{"formula": "ScWMoO6", "sg": "P-31c", "xc": "r2SCAN+U", "Sc RMS displacement per axis at 298 K [Å]": 0.072, "W RMS displacement per axis at 298 K [Å]": 0.055, "Mo RMS displacement per axis at 298 K [Å]": 0.054, "O RMS displacement per axis at 298 K [Å]": 0.072}
{"formula": "GaMoF6", "sg": "R-3", "case": "at 600 K", "xc": "r2SCAN+U", "κ_lat [W/(m K)]": 4.9, "lattice contribution to thermal conductivity in the isotopically pure limit [W/(m K)]": 4.9, "lattice thermal conductivity at a grain size of 100 nm [W/(m K)]": 4.1, "lattice thermal diffusivity [mm²/s]": 1.6, "volumetric heat capacity at constant volume [MJ/(m³ K)]": 3.08, "heat-capacity-weighted anharmonic linewidth-to-frequency ratio in percent": 4.9}
{"formula": "Rh2Al5", "sg": "P63/mmc", "xc": "DFT (r2SCAN)", "square root of the c-axis mean-square displacement (MSD) of Rh at 298 K [Å]": 0.060, "u_rms,⊥c(Rh, 298 K) [Å]": 0.063, "square root of the c-axis mean-square displacement (MSD) of Al at 298 K [Å]": 0.088, "u_rms,⊥c(Al, 298 K) [Å]": 0.079}
{"formula": "Ba4In6O13", "sg": "No. 45", "xc": "DFT (r2SCAN)", "remark": "signs depend on the cell's orientation", "Pockels coefficient r23 [pm/V]": 1.59, "Pockels coefficient r42 [pm/V]": 0.99, "Pockels coefficient r33 [pm/V]": -0.79, "Pockels coefficient r51 [pm/V]": 0.44, "Pockels coefficient r13 [pm/V]": 0.39}